Calculated properties

We ran r2SCAN meta-GGA on BaPuF6 (space group C2) and found that its calculated bandgap is 1.69 eV.
We ran r2SCAN meta-GGA on CsCl-type ZrPd and found that its calculated bandgap is 0.00 eV.
We ran an optimally tuned hybrid with spin-orbit coupling on Tl2HgZnF6 (space group R-3, no. 148) and found that its calculated bandgap is 6.40 eV.
When Cs4AsI (space group P2_1/m, no. 11) is calculated with r2SCAN+rVV10, the calculated bandgap is 0.61 eV.
When manganous sulfate (MnSO4) (space group Cc, no. 9) is calculated with DFT (PBE), the calculated bandgap is 3.04 eV.
We ran HSE06 hybrid DFT on BiAuSe2 (space group R-3m, no. 166) and found that its calculated bandgap is 0.00 eV.
When KCdAs (space group P6_3/mmc, no. 194) is calculated with HSEsol, the calculated bandgap is 0.48 eV.
We ran GW (G₀W₀@HSE06) on CsRbH2 (space group P4/mmm, no. 123) (start: HSE06) and found that its calculated bandgap is 4.79 eV.
When KBeSb (space group P6_3/mmc, no. 194) is calculated with HSE06 hybrid DFT, the calculated bandgap is 1.40 eV.
When RaBa2Sb2 (space group P-3m1) is calculated with HSE06 hybrid DFT, the calculated bandgap is 0.69 eV.
When RhSCl (space group P2/m, no. 10) is calculated with r2SCAN+rVV10, the calculated bandgap is 0.13 eV.
We ran HSE06 hybrid DFT on NaMoF4 (space group P21/c) and found that its calculated bandgap is 4.00 eV.
We ran r2SCAN+U on LiVO2 (space group I4_1/amd, no. 141) and found that its calculated bandgap is 0.52 eV.
When cubic CaHfF6 (start: r²SCAN) is calculated with GW (G₀W₀@r2SCAN), the calculated bandgap is 11.92 eV.
When BiTe2O5Br (space group P4/mmm) is calculated with HSE06 hybrid DFT, the calculated bandgap is 1.63 eV.
We ran HSE06 hybrid DFT on orthorhombic BaF2 (space group Pnma) and found that its calculated bandgap is 9.12 eV. Experimentally, BaF2 (phase not stated) has a band gap of 10.75 eV (4.2 K, direct, from n = 1, 2 exciton series extrapolation, exciton series in ε2).